Formula  Symmetry  Method  avg. NN distance (Al) [angstrom]
AlGa₆BN₄As₄  P1  DFT (r2SCAN)  1.857